First-principles data

formula & space group & case & functional & remark & result \\
\hline
Lu2CCl2 & R-3m & - & B1WC & - & calculated bandgap 1.84 eV \\
Hf$_3$Ti$_2$In$_3$ & Immm, #71 & - & r²SCAN & - & DOS within ~0.2 eV of E$_F$ 0.738 states/eV per atom \\
LuAgPb & P6$_3$mc, #186 & - & GGA-PBEsol & - & average volume per atom 23.1 Å3/atom \\
CaHfO3 & R-3 & - & GGA-PBEsol & - & lattice parameter along the a axis 5.513 Å; c 15.13 Å; crystallographic density D$_x$ 6.667 g cm⁻³; average nearest-neighbor distance ⟨d$_{NN}$⟩ 2.087 Å \\
ZrSn4S7Se3 & P3m1 & - & GW (G0W0@HSE06) & - & calculated bandgap 1.50 eV \\
FeCo$_4$Ga$_3$ & R$\bar{3}$m, #166 & - & MS-B86bl & doubtful: it includes the strain energy of another functional's geometry & E$_{form}$ -0.31 eV atom⁻¹ \\
Sb2AgTe4 & P3m1 & - & HSE06 & - & calculated bandgap 0.00 eV \\
SnGeCSi5 & P222 & -1.5% uniaxial strain along [001] & r²SCAN & - & DOS within ~0.2 eV of E$_F$ 0.093 states/eV per atom; energy relative to the unstrained structure 1.699 meV atom⁻¹; uniaxial stress (tension positive) -1.875 GPa \\